Calculated properties

r2SCAN gives Ca2Cu9Au (P-6m2) a density ρ of 7.67 g/cm^3, an energy relative to competing phases of 32 meV/atom, a cohesive energy (E_coh) of 3.72 eV per atom and a Fermi-level density of states of 0.39 per eV per atom. r2SCAN predicts that RbBaBi (P-62m) has a density ρ of 5.05 g/cm^3, an energy relative to competing phases of 68 meV/atom and a cohesive energy (E_coh) of 2.53 eV per atom. rev-vdW-DF2 gives K4Sr3Bi(CO3)4SF3 (Pmm2) a density ρ of 3.38 g/cm^3. r2SCAN gives Mg3HfNi8Ga4 (Pmmm) a density ρ of 8.09 g/cm^3, an energy relative to competing phases of 52 meV/atom, a cohesive energy (E_coh) of 4.11 eV per atom and a Fermi-level density of states of 0.56 per eV per atom. PBEsol gives IrOs2O6 (P42/mnm) a density ρ of 11.72 g/cm^3 and a Fermi-level density of states of 0.54 per eV per atom. r2SCAN predicts that CoBe2Al4 (Cmcm) has a density ρ of 3.32 g/cm^3, an energy relative to competing phases of 283 meV/atom, a cohesive energy (E_coh) of 3.78 eV per atom and a Fermi-level density of states of 0.19 per eV per atom. r2SCAN predicts that Re2BeB3 (P3m1) has a density ρ of 12.08 g/cm^3, an energy relative to competing phases of 188 meV/atom, a cohesive energy (E_coh) of 6.50 eV per atom and a Fermi-level density of states of 0.38 per eV per atom. r2SCAN predicts that K2Se3 (Cmce) has a density ρ of 3.71 g/cm^3, an energy relative to competing phases of 91 meV/atom and a cohesive energy (E_coh) of 2.72 eV per atom. Measurements on K2Se3 (Cmc21) find a density of 3.31 g/cm³ (directly measured, not X-ray density). r2SCAN predicts that Er7Ir2Se2 (Imm2) has a density ρ of 10.77 g/cm^3, an energy relative to competing phases of -1 meV/atom and a Fermi-level density of states of 0.49 per eV per atom. r2SCAN gives HoIn (Pm-3m) a density ρ of 9.03 g/cm^3, an energy relative to competing phases of 12 meV/atom and a Fermi-level density of states of 0.46 per eV per atom. PBEsol predicts that AlZr4N3 (P6_3/mmc) has a density ρ of 6.47 g/cm^3, an energy relative to competing phases of 4 meV/atom and a Fermi-level density of states of 0.23 per eV per atom. r2SCAN gives Ba2NbO4 (P4/mmm) a density ρ of 6.36 g/cm^3, an energy relative to competing phases of 8 meV/atom, a cohesive energy (E_coh) of 6.14 eV per atom and a Fermi-level density of states of 0.20 per eV per atom. r2SCAN+rVV10 gives NaAgIn2Se4 (P2/m) a density ρ of 6.15 g/cm^3, an energy relative to competing phases of 12 meV/atom and a cohesive energy (E_coh) of 3.29 eV per atom. r2SCAN predicts that Pd3Si2 (P2_1/m) has a density ρ of 8.58 g/cm^3, an energy relative to competing phases of 80 meV/atom, a cohesive energy (E_coh) of 4.86 eV per atom and a Fermi-level density of states of 0.33 per eV per atom. r2SCAN+U gives FeV2O6 (C2/c) a density ρ of 3.37 g/cm^3 and an energy relative to competing phases of 26 meV/atom. r2SCAN predicts that Ti2B2C (R-3m) has a density ρ of 4.68 g/cm^3, an energy relative to competing phases of 11 meV/atom, a cohesive energy (E_coh) of 6.92 eV per atom and a Fermi-level density of states of 0.13 per eV per atom. r2SCAN gives Li2MgGeTe4 (I-4) a density ρ of 4.09 g/cm^3, an energy relative to competing phases of 8 meV/atom and a cohesive energy (E_coh) of 2.96 eV per atom. r2SCAN gives CuGe3Si (R-3m) a density ρ of 5.20 g/cm^3, an energy relative to competing phases of 29 meV/atom, a cohesive energy (E_coh) of 4.03 eV per atom and a Fermi-level density of states of 0.08 per eV per atom. r2SCAN+U predicts that natrotantite (Na2Ta4O11) has a density ρ of 7.69 g/cm^3. Experiment gives it a density of 7.706 g/cm³ (natrotantite, calculated from X-ray cell). r2SCAN+rVV10 predicts that Cd4SiAs4 (P2_1) (non-spin-polarized) has a density ρ of 5.87 g/cm^3 and a cohesive energy (E_coh) of 2.61 eV per atom. r2SCAN predicts that LiLuPt3Be13 (Imm2) has a density ρ of 8.15 g/cm^3, an energy relative to competing phases of 36 meV/atom and a cohesive energy (E_coh) of 4.49 eV per atom. r2SCAN gives CoScI (F-43m) a density ρ of 6.63 g/cm^3, an energy relative to competing phases of 932 meV/atom, a cohesive energy (E_coh) of 3.22 eV per atom and a Fermi-level density of states of 0.82 per eV per atom. r2SCAN predicts that CaThNb2O8 (I-4) has a density ρ of 6.17 g/cm^3 and a cohesive energy (E_coh) of 7.03 eV per atom. When CaThNb2O8 (monoclinic, C2/c) is measured, the density is 6.18 g/cm³ (powder). r2SCAN predicts that Zr13Re2 (I4/m) has a density ρ of 7.89 g/cm^3, an energy relative to competing phases of 43 meV/atom, a cohesive energy (E_coh) of 5.99 eV per atom and a Fermi-level density of states of 1.20 per eV per atom.